Simulation summary

diamond (C), Be_C-Mg_C complex, charge -1, spin 1/2, about Cs symmetry, nucleus: C with 4 C at 1.49 to 1.55 Å, 1.49 Å from the atom with the most spin / r2SCAN on HSE06 geometries (remark: in a test radical the isotropic part was over 25% off the all-electron value) / isotropic ¹³C hyperfine coupling constant -16.3 MHz / dipolar ¹³C hyperfine coupling constant T (A∥ = a_iso + 2T) 1.02 MHz
pristine (001) facet of C54-type TiSi2, Cl atom (bonded to Ti of the surface; Cl-surface Ti 2.26 Å; one of 2 alike) of reacted GeCl4 (split into Ge (on Si) and 4 × Cl (on Ti)), coverage = 0.64/nm2 / PBEsol ΔSCF on r2SCAN+rVV10 geometries (remark: not checked against measurements; the thin slab distorts; the surface is metastable, as it has a lower form; other products may be lower) / Cl 2p3/2 BE shift (after adding the work function of the surface without adsorbates, reference: Cl attached to Ge in GeCl4 vapor) -4.66 eV
adsorbate-free Cu(100), one impact of a neutral 25 eV Ar atom, launched straight down at a 0 K slab, toward a spot 0.1 Å from the highest Cu atom, on a line 0.10 Å from a top Cu and 1.69 Å from another Cu 1.8 Å below the top, depths counted down from the highest host atom, negative values lying above it / r2SCAN molecular dynamics (remark: one trajectory, not a mean) / kinetic energy carried by the projectile 1.2 fs into the trajectory 25.03 eV / kinetic energy carried by the projectile 7.1 fs into the trajectory 25.01 eV / kinetic energy carried by the projectile 13 fs into the trajectory 24.86 eV / kinetic energy carried by the projectile 19 fs into the trajectory 23.73 eV / kinetic energy carried by the projectile 25.5 fs into the trajectory 11.01 eV / kinetic energy carried by the projectile 27 fs into the trajectory 5.29 eV
quartz (SiO2) (P3_221), C_Si-Ge_Si complex, total spin moment of 0 μB in the 0 charge state and 1 μB in the -1 charge state / DD-r2SCAN (remark: one charge is never the lowest (negative U); one vibration describes it poorly; such values missed their lab check) / Huang–Rhys factor in charge state 0, starting from the geometry of charge state -1 98 / effective phonon energy at charge 0, 0/-1 configuration coordinate 27 meV / effective phonon energy at charge -1, 0/-1 configuration coordinate 32 meV / full width at half maximum of the emission band at 0 K for hole capture at charge -1 0.72 eV
H-covered 4H-SiC(11-20), reaction Cl(g) + H* → HCl(g) (abstraction by a radical) at a surface Si atom, 1.07 nm² cell / r2SCAN+rVV10 (remark: other bonds change too) / ZPE(TS) − ZPE(initial state of the path) -0.07 eV / zero-point energy correction to the transition-state energy relative to the separated reactants -0.05 eV / zero-point energy correction to the reaction energy from the separated reactants to the separated products -0.06 eV
4H-SiC, Mg_Si-O_C complex, 4H polytype, charge +1, spin 1/2, on the hexagonal site of C and the quasi-cubic site of Si, about C1 symmetry, nucleus: Si with 4 C at 1.85 to 1.89 Å, 1.85 Å from the atom with the most spin, the higher in isotropic coupling's size of 2 such / r2SCAN on HSE06 geometries (remark: the isotropic part lacks core polarization) / ²⁹Si a_iso 25.2 MHz / axial component b of the ²⁹Si hyperfine tensor (A∥ = a + 2b) -0.82 MHz
Pt(CH2CHCH2)2* dissociation into Pt(CH2CHCH2)* and CH2CHCH2* on Pt(111) / r2SCAN+rVV10//rev-vdW-DF2 (remark: this method puts whole depositions too far uphill) / reaction energy relative to isolated adsorbed species, without coadsorbate interactions -0.30 eV
TiB2 (P6/mmm), point defect In_i / PBEsol on r2SCAN geometries (remark: not checked against measurements; may not be converged with the cell's size; it pushes an atom of B off its site) / heat of solution of In from bulk indium 13.35 eV
fluorinated α-Al2O3(0001), with 10.2 F per nm², ligand transfer F* + SiHCl(CH3)2 → H* + SiFCl(CH3)2, which hands H to a top Al atom (originally bonded to 2 O and 2 F), 1.37 nm² cell / rev-vdW-DF2//r2SCAN+rVV10 (remark: not checked against measurements; the starting site has a lower form) / energy of the most stable bound configuration located relative to reactants at infinite separation -0.51 eV / reaction energy from the most strongly bound state found to the separated products 0.73 eV
the reaction Al(CH3)3* → Al(CH3)2* + CH3* on Al-terminated RuAl(100) precovered with 11.2 CO per nm², 1.07 nm² cell / rev-vdW-DF2 (remark: this method missed its lab check on clean surfaces' barriers; the layer rearranges into a higher form than its reference, and a lower one may exist; an adsorbed state may be short-lived; the surface itself rearranges; the path may rise further; only an estimate, as no saddle converged) / reverse activation barrier from the separately adsorbed products 2.31 eV
ZrSi2 (Cmcm), interstitial V / PBEsol on r2SCAN geometries (remark: not checked against measurements) / heat of solution of V from bulk vanadium 0.99 eV
zb-ZnS:Mg with Mg on 25% of cation sites, 0 GPa, Zn36Mg12S48 quasirandom supercell, single configuration / r2SCAN+rVV10 / effective coordination of Zn atoms 4.0 / average bond length of Zn 2.334 Å / effective coordination of Mg atoms 4.0 / average bond length of Mg 2.421 Å / effective coordination of S atoms 4.0 / average bond length of S 2.353 Å
rutile GeO2 (P42/mnm), N on O's site, net spin 1 μB at charge +4 and 0 μB at charge +3, in a metastable form at charge +3 / HSE06 + one-dimensional multiphonon theory (remark: it has rearranged away from the named sites; the same atoms are lower as another defect; one charge is never the lowest (negative U); from an extrapolated curve; other routes probably dominate; depends on where the coupling is taken; such values missed their lab check badly, and real capture can be far faster) / direct multiphonon-emission cross section for conduction-band electron capture at 300 K, q = +4 2.2e-17 cm² / direct multiphonon-emission cross section for conduction-band electron capture at 150 K, q = +4 1.1e-17 cm² / direct multiphonon-emission cross section for conduction-band electron capture at 450 K, q = +4 5.4e-17 cm² / direct multiphonon electron capture coefficient at 300 K for the defect in charge state +4 4.9e-10 cm³/s / local Arrhenius activation energy of the electron-capture cross-section σn at about 300 K, trap charge +4 before capture 0.05 eV
gas-phase ion-pair formation e⁻ + WOCl4(thf) → WOCl3(thf)⁺ + Cl⁻ + e⁻, thf: tetrahydrofuran / B2GP-PLYP-D3(BJ)//ωB97X-D3(BJ) (remark: not checked against measurements) / thermochemical threshold Eth(0 K) 6.46 eV
solid Zr(C6H10NO)2(NEt2)2 (C6H10NO has SMILES CN=C(C)C=C(C)[O-]), molecular crystal, space group C2/c, Z = 2 in the primitive cell / rev-vdW-DF2 (remark: this method missed its lab check on differences between like compounds; melting and decomposition are ignored; this method overstates metal-organics' vapor pressures, on average over tenfold; this functional's sublimation energies depend on the pseudopotentials) / log10 of the 25 °C saturation vapor pressure in Pa -4.2 / log10 of the 100 °C saturation vapor pressure in Pa 0.4 / log10 of the 150 °C saturation vapor pressure in Pa 2.6 / log10 of the 200 °C saturation vapor pressure in Pa 4.3 / T_subl at p_sat = 1 Torr 411 K
H loss from adsorbed cyclopentadienyl to give cyclo[CCHCHCHCH]* and H* on Al-terminated Ni2Al3(10-11) / harmonic transition-state theory on rev-vdW-DF2 (remark: this method missed its lab check on barriers; a much lower path may exist) / lg(k_fwd/s⁻¹) at 200 °C -2.0 / lg(k_fwd/s⁻¹) at 300 °C 0.7 / lg(k_fwd/s⁻¹) at 400 °C 2.6 / 300 °C reverse rate constant per site at unit coverages, log10(k/s⁻¹) -0.6
tetragonal (P42/nmc) ZrO2 with Ga on 12.5% of the cation sites and compensating vacancies on 3.12% of the O sites, clamped to the polar phase's (111) plane at 0% biaxial strain, in its own lowest orientation, one quasi-random Zr28Ga4O62 cell / DFT-PBEsol (remark: the same calculation in r2SCAN+rVV10 missed its lab check; the tetragonal cell is distorted, and is tetragonal only on average) / average clamped static dielectric constant 32.2 / clamped out-of-plane static dielectric constant, with the fourfold axis tilted about 55° from the normal 28.1 / lowest principal clamped static permittivity ε^S 25.2 / middle eigenvalue of the static dielectric tensor at fixed strain 33.4 / highest principal static k value at fixed strain 37.9
single Zr_ad on clean NiSi(010) (standard Pnma setting, b shorter than a and c) / r2SCAN+rVV10 (remark: the thin slab distorts; the surface is metastable, as it has a lower form) / adatom–Si bond length (shortest) at the lowest-barrier diffusion transition state 2.45 Å / perpendicular height at the transition state for the most favourable hop, referenced to the clean surface's highest atom 1.50 Å / net atomic charge from Bader analysis at the saddle of the easiest hop 1.16 e / unsigned Hirshfeld spin moment of the adatom in the transition state for the easiest hop 0.34 μ_B
pyridine adsorbed on GaN(0001), with H on three in four of the top Ga atoms, adsorbed without dissociation, 0.95/nm² / r2SCAN+rVV10 (remark: the slab has an unscreened polarization field; at best metastable, as a reacted form is lower in r2SCAN+rVV10; a bond of the surface opens) / shortest interfacial N-Ga bond, adsorbate N to substrate Ga 2.06 Å / maximum adsorption-induced C–C bond length change -0.011 Å
indium zinc oxide (amorphous, 1 In per 1 Zn), O atom (neighbours Zn at 2.05 Å (which has 4 O), In at 2.11 Å (4 O), Zn at 2.14 Å (5 O), Zn at 2.14 Å (5 O); 2.36 Å from the defect) at an O vacancy with one H 4.6 Å away (charge -1; as H on metal; the missing O was bonded to 3 In and 1 Zn; the metals nearest to the vacant site are In at 1.7 Å, In at 2.3 Å, In at 2.5 Å, In at 2.5 Å and Zn at 3.5 Å) / HSE06 on r2SCAN geometries (remark: such values missed their lab check; a learned potential made the glass; it may ionize in a larger cell; metals trap two of the electrons, and in HSE06 such forms are almost never as stable as charge +1) / C_Q(¹⁷O) -3.43 MHz / electric-field-gradient (EFG) asymmetry η 0.66
gaseous pyrimidine / G0W0@ωB97X-D3(BJ)//ωB97X-D3(BJ) (remark: not checked against measurements) / ionization energy of occupied level 10, counted from the highest, degenerate levels grouped 21.5 eV / ionization energy of occupied level 11, counted from the highest, degenerate levels grouped 21.5 eV / ionization energy of occupied level 12, counted from the highest, degenerate levels grouped 25.3 eV / ionization energy of occupied level 13, counted from the highest, degenerate levels grouped 27.7 eV / ionization energy of occupied level 14, counted from the highest, degenerate levels grouped 30.5 eV
solid La(C12H19)3 (C12H19 has SMILES Cc1c(C)c(C)[c-](C(C)C)c1C), molecular crystal, space group C2/c, Z = 4 in the primitive cell / rev-vdW-DF2 (remark: this method missed its lab check on differences between like compounds; this functional's sublimation energies depend on the pseudopotentials) / sublimation energy at 0 K without ZPE 180.7 kJ mol⁻¹ / subl. enthalpy (298 K, ΔE_static − 2RT approximation) 175.8 kJ mol⁻¹ / E_coh (relative to isolated molecules at the in-crystal geometry) 189.6 kJ mol⁻¹ / molecular relaxation energy (gas-phase minimum minus isolated molecule at its crystal geometry) -8.9 kJ mol⁻¹
amorphous In-Ga oxide (In:Ga = 1:2), Ga atom (neighbours O at 1.79, 1.81, 1.85 and 1.86 Å; nearest metal Ga at 3.16 Å; 2.74 Å from the defect) at an O vacancy holding one H (charge 0; as H on metal; the missing O was bonded to 3 Ga; nearest metals Ga at 1.6 Å, Ga at 2.2 Å, Ga at 2.6 Å, Ga at 2.8 Å and Ga at 3.1 Å) / HSE06 on r2SCAN geometries (remark: not checked against measurements; a learned potential made the glass; this method's Ga and In couplings were 30 to 70% too small in two measured radicals; the isotropic part lacks core polarization; this form is never the stable one in HSE06) / A_iso(⁶⁹Ga) -22.6 MHz / ⁶⁹Ga principal HFCC (smallest in magnitude) -22.2 MHz / principal ⁶⁹Ga hyperfine coupling constant of intermediate magnitude -22.4 MHz / gallium-69 principal hyperfine parameter A of largest magnitude -23.3 MHz
reaction SiHCl3* → SiCl3* + H* on Si-terminated IrSi(011) (axes b < a < c) precovered with 2.5 CH2CHCH2 per nm², lateral cell area: 1.57 nm² / optB88-vdW//rev-vdW-DF2 (remark: the same calculation in rev-vdW-DF2 missed its lab check on clean surfaces' barriers; the saddle has no imaginary mode on a rigid slab) / Ea from the adsorbed reactant 0.85 eV / transition-state energy relative to the gas-phase reactant 0.33 eV / change in apparent activation energy relative to the clean surface, both measured from the gas phase 0.79 eV
surface reaction CH2_ads → CH_ads + H_ads on single-crystal Ir(100) / rev-vdW-DF2 (remark: this method missed its lab check) / Ea from the adsorbed reactant 0.28 eV
gaseous SeCl(NHtBu), name: (tert-butylamido)chloroselenium / ωB97X-D3(BJ) / zero-point energy 3.839 eV
clean β-Ga2O3(010), ordered monolayer of the alcohol C4H10O (R-OH → RO* + H*, R = butyl, H* on a surface anion), 1.46 molecules per square nanometre, with 1 in the computational cell / rev-vdW-DF2 (remark: this kind of calculation missed its lab check; includes a rearrangement of the surface) / adlayer thickness from the outermost atom of the uncoated surface to that of the adsorbates, disregarding hydrogen 3.3 Å
isolated Ni adatom on monolayer WSe2 under 3% biaxial tensile strain / transition-state theory on r2SCAN+rVV10 (remark: this method missed its lab check on barriers; the adatom is metastable, as it's lower once it enters or rearranges the surface) / single-path hopping rate in the most favorable direction at 25 °C 8.4e-05 s⁻¹ / single-path hopping rate in the most favorable direction at 100 °C 0.20 s⁻¹ / single-path hopping rate in the most favorable direction at 250 °C 1400 s⁻¹ / single-path hopping rate in the most favorable direction at 400 °C 190000 s⁻¹
amorphous Si2N2O with 1.7 NH2, 3.4 OH and 3.4 NH per nm², etch step (*NH)2(*O)Si(OH) + H2O(g) + H2O(g) → (*NH)(*O)Si(OH)2 + *NH2 + H2O(g) (H2O breaking the Si-N back bond, with a second H2O as the proton's relay), at the Si that starts bonded to O at 1.62, O at 1.66, N at 1.70 and N at 1.73 Å, whose 1.73 Å bond breaks, 1.18 nm² cell / r2SCAN+rVV10 (remark: not checked against measurements; one patch of a glass that a learned potential made; one site of one small amorphous model; the surface is metastable, as it has a lower form) / pre-reaction coadsorption energy of the two molecules (negative values indicate binding) -1.48 eV / rxn energy (sep. reactants → sep. products, best site found) -1.04 eV
SnO2 (P42/mnm), rutile-type structure, in shear on (010) along [001], other stresses relaxed / DFT (r2SCAN) / volume strain εV under 21% applied shear strain 0.8 % / volume strain εV under 24.5% applied shear strain 0.8 % / volume strain εV under 28% applied shear strain 0.7 % / volume strain εV under 31.5% applied shear strain 0.7 % / volume strain εV under 35% applied shear strain 0.7 % / volume strain εV under 38.5% applied shear strain 1.1 %
β-Si3N4 (P6_3/m), point defect Sn_Si, charge state q = 0 / PBEsol (partly with r2SCAN force constants) + T-matrix (remark: not checked against measurements; this method makes the pure crystal's conductivity far too high) / lowest resonance frequency in phonon scattering from the phase shifts, including broad resonances 3.8 THz
CH3CH2CH2CH3 on η2-CuAl(001), Al/Cu termination, axes chosen so that b < c < a / rev-vdW-DF2 (remark: this method missed its lab check) / chemisorption or physisorption energy (negative if bound) -0.39 eV / ΔEf [CH4(g)/H2(g) reference] 1.56 eV